[GGA-PBEsol] NbMoSi3C5 (space group R3m): formation energy = 0.13 eV per atom
[BLYP] TlAu2PO4 (space group I-42m) (remark: doubtful: it includes the strain energy of another functional's geometry): formation energy = -0.87 eV per atom
[SevenNet-l3i5 (machine-learned potential)] FeNi2S4 (space group C2/m): formation energy = -0.36 eV per atom
[HSE06+D3] C16H8N2 (space group P-1), under 1.5 GPa pressure: theoretical band gap = 2.00 eV
[HSE06 hybrid DFT] MgNi2 (space group Pnma): elastic Debye temperature = 402.1 K
[LAK] SnGe2SSe5 (space group Cm), under biaxial strain of +2.4% in the (001) plane: theoretical band gap = 0.81 eV
[vdW-DF-cx] Sc2In2Al3N7 (space group Cm), -2.4% uniaxial strain along [010]: electron effective mass = 0.83 electron masses
[r2SCAN meta-GGA] Ni2Au2In5Bi (space group P3m1): formation energy = -0.09 eV per atom
[r2SCAN+D3(BJ)-ATM] C10H10Cl2ZnN6O2 (space group P-1): electron effective mass = 4.34 electron masses
[r2SCAN meta-GGA] Al4B2N4AsP (space group Cm), with the lattice vectors of Ga4B2N4AsP: hole mass (harmonic mean over directions) = 0.414 m_e
[MACE-MPA-0 (machine-learned potential)] Mn2SnGe (space group I4mm), under biaxial strain of +3% in the (001) plane: volume = 17.2 Å³ per atom
[GGA-PBEsol] Cu4ZrSnO6 (space group Cm): formation energy = -1.19 eV per atom
[AM05] Fe6BSi2 (space group P-62m): magnetic moment = 1.36 μB per atom
[HSE06 hybrid DFT] ZnAlAsSe (space group R3m): theoretical band gap = 2.44 eV
[DFT-LDA] Ba2ZnGa (space group Imm2): formation energy = -0.27 eV per atom
[r2SCAN meta-GGA] ScZr5 (space group Cm), at 1 GPa: longest distance from Sc to its first shell of neighbours = 3.280 Å, change in volume = -1.113 %
[HSE06 hybrid DFT] KGaBiH (space group P3m1): theoretical smallest direct gap = 0.404 eV, hole mass (harmonic mean over directions) = 0.055 m_e
[optB88-vdW] hexagonal NbB2, sheared by +6.75% between the [1-100] and [11-20] axes: density of states within about 0.2 eV of the Fermi level = 0.364 states/eV per atom, mean Fermi velocity = 7.701 10⁵ m/s, energy relative to the unstrained cell = 30.43 meV/atom, shear stress = 15.14 GPa
[r2SCAN meta-GGA] Au4CoGa (space group Cmmm): formation energy = 0.00 eV per atom
[BEEF-vdW] VFe2B4 (space group Immm): magnetic moment = 0.33 μB per atom
[GGA-PBEsol] Ir3Ni2Cu (space group P3m1), with the lattice vectors of Co3Ni2Cu: theoretical band gap = 0.00 eV
[GGA-PBEsol] Ca2Sn4Se3S3 (space group P2/m) (remark: doubtful: the gap is so narrow that the bands may be inverted): hole mass (harmonic mean over directions) = 0.150 m_e
[GGA-PBEsol] Ru2CuAl6 (space group C2/m), chemically ordered, C2/m: bulk modulus = 116 GPa
[TPSSh] Mg5ZnSe3Te3 (space group P3m1), under biaxial strain of +1.5% in the (11-20) plane: theoretical band gap = 2.33 eV